[r²SCAN] Ba2Fe2OS2F2 (I4/mmm): rms vibrational amplitude of barium in the c direction at 298 K = 0.093 Å, √⟨u_⊥c²⟩ of Ba at 298 K = 0.086 Å, rms vibrational amplitude of iron in the c direction at 298 K = 0.109 Å, √⟨u_⊥c²⟩ of Fe at 298 K = 0.094 Å, rms vibrational amplitude of oxygen in the c direction at 298 K = 0.124 Å, √⟨u_⊥c²⟩ of O at 298 K = 0.080 Å
[r²SCAN] orthorhombic Ho2HfS5 (Pnma): square root of the a-axis mean-square displacement of S at 298 K = 0.082 Å, √⟨u_b²⟩ of S at 298 K = 0.079 Å, rms vibrational amplitude of sulfur in the c direction at 298 K = 0.077 Å
[r2SCAN+U] spiroffite-type Co2Te3O8: square root of the a-axis mean-square displacement of O at 298 K = 0.106 Å, √⟨u_b²⟩ of O at 298 K = 0.107 Å, rms vibrational amplitude of oxygen in the c direction at 298 K = 0.097 Å
[r²SCAN] anti-CdI2-type Ti2O (P-3m1): rms vibrational amplitude of titanium in the c direction at 298 K = 0.058 Å, √⟨u_⊥c²⟩ of Ti at 298 K = 0.059 Å, rms vibrational amplitude of oxygen in the c direction at 298 K = 0.063 Å, √⟨u_⊥c²⟩ of O at 298 K = 0.065 Å
[r²SCAN] orthorhombic CuCrHfS4 (Imma): square root of the a-axis mean-square displacement of Hf at 298 K = 0.084 Å, √⟨u_b²⟩ of Hf at 298 K = 0.095 Å, rms vibrational amplitude of hafnium in the c direction at 298 K = 0.093 Å, square root of the a-axis mean-square displacement of S at 298 K = 0.084 Å, √⟨u_b²⟩ of S at 298 K = 0.081 Å, rms vibrational amplitude of sulfur in the c direction at 298 K = 0.083 Å
[r²SCAN] orthorhombic MnGeN2 (Pna21): square root of the a-axis mean-square displacement of Mn at 298 K = 0.080 Å, √⟨u_b²⟩ of Mn at 298 K = 0.073 Å, rms vibrational amplitude of manganese in the c direction at 298 K = 0.077 Å, square root of the a-axis mean-square displacement of Ge at 298 K = 0.059 Å, √⟨u_b²⟩ of Ge at 298 K = 0.059 Å, rms vibrational amplitude of germanium in the c direction at 298 K = 0.060 Å
[r2SCAN+rVV10] monoclinic Ag2In2TeSe3 (C2): square root of the a-axis mean-square displacement of Te at 298 K = 0.167 Å, √⟨u_b²⟩ of Te at 298 K = 0.133 Å, rms vibrational amplitude of tellurium in the c direction at 298 K = 0.148 Å, square root of the a-axis mean-square displacement of Se at 298 K = 0.146 Å, √⟨u_b²⟩ of Se at 298 K = 0.143 Å, rms vibrational amplitude of selenium in the c direction at 298 K = 0.141 Å
[r²SCAN] Sr2PtN2 (I4/mmm): rms vibrational amplitude of strontium in the c direction at 298 K = 0.082 Å, √⟨u_⊥c²⟩ of Sr at 298 K = 0.086 Å, rms vibrational amplitude of platinum in the c direction at 298 K = 0.073 Å, √⟨u_⊥c²⟩ of Pt at 298 K = 0.083 Å, rms vibrational amplitude of nitrogen in the c direction at 298 K = 0.080 Å, √⟨u_⊥c²⟩ of N at 298 K = 0.100 Å
[r2SCAN+rVV10] orthorhombic Ca2MgAs2 (Cmc21): square root of the a-axis mean-square displacement of As at 298 K = 0.082 Å, √⟨u_b²⟩ of As at 298 K = 0.094 Å, rms vibrational amplitude of arsenic in the c direction at 298 K = 0.108 Å
[r2SCAN+U] InGeWO6 (P42nm): rms vibrational amplitude of indium in the c direction at 298 K = 0.054 Å, √⟨u_⊥c²⟩ of In at 298 K = 0.063 Å, rms vibrational amplitude of germanium in the c direction at 298 K = 0.052 Å, √⟨u_⊥c²⟩ of Ge at 298 K = 0.057 Å, rms vibrational amplitude of tungsten in the c direction at 298 K = 0.046 Å, √⟨u_⊥c²⟩ of W at 298 K = 0.052 Å
[r2SCAN+rVV10] orthorhombic ordered Mg0.5Cd0.5Se (Pmc21): square root of the a-axis mean-square displacement of Mg at 298 K = 0.136 Å, √⟨u_b²⟩ of Mg at 298 K = 0.138 Å, rms vibrational amplitude of magnesium in the c direction at 298 K = 0.140 Å, square root of the a-axis mean-square displacement of Cd at 298 K = 0.144 Å, √⟨u_b²⟩ of Cd at 298 K = 0.149 Å, rms vibrational amplitude of cadmium in the c direction at 298 K = 0.150 Å
[r2SCAN+rVV10] orthorhombic ScOBr (Pmmn): square root of the a-axis mean-square displacement of Br at 298 K = 0.094 Å, √⟨u_b²⟩ of Br at 298 K = 0.204 Å, rms vibrational amplitude of bromine in the c direction at 298 K = 0.103 Å